Calculations on tetragonal CsGa(CN₂)₂ (I4/mcm) with HSE06 yield a calculated direct gap Eg^dir of 4.60 eV.
Calculations on orthorhombic Cs₂TlTaS₄ (Cmc2₁) with HSE06 yield a calculated direct gap Eg^dir of 3.69 eV.
With HSE06, we obtain for cryolite-type K₃YF₆ (P2₁/c) a calculated direct gap Eg^dir of 8.83 eV.
Calculations on hexagonal LuBiCl₆ (P-6) with HSE06 yield a calculated direct gap Eg^dir of 4.47 eV.
In the lab, HfO2 (phase not stated) shows a smallest direct gap of 5.9 eV. With HSE06, we obtain for orthorhombic HfO₂ (Pnma) a calculated direct gap Eg^dir of 5.76 eV.
With HSEsol, we obtain for orthorhombic Cs₂MgBrCl₃ (Pnma) a calculated direct gap Eg^dir of 5.97 eV, a volumetric mass density of 3.23 g/cm³ and an energy relative to competing phases of 33 meV per atom.
With r²SCAN, we obtain for KAuF4 (I4/mcm) a calculated direct gap Eg^dir of 2.94 eV.
Calculations on NaLiTiO3 (C2/c) with HSE06 yield a calculated direct gap Eg^dir of 4.12 eV and a volumetric mass density of 3.63 g/cm³.
With HSE06, we obtain for tetragonal MnFeGaS₄ (I-4) a calculated direct gap Eg^dir of 2.18 eV and a volumetric mass density of 3.31 g/cm³.
Calculations on rhombohedral Rb₂HgF₄ (R3m) with HSE06 yield a calculated direct gap Eg^dir of 4.99 eV, a volumetric mass density of 4.83 g/cm³ and an energy relative to competing phases of 14 meV per atom.
With HSE06, we obtain for triclinic Li₂ZnB₂O₅ (P1) a calculated direct gap Eg^dir of 5.68 eV and a volumetric mass density of 3.04 g/cm³.
With HSE06, we obtain for Y3Zn3N5 (R3m) a calculated direct gap Eg^dir of 2.36 eV.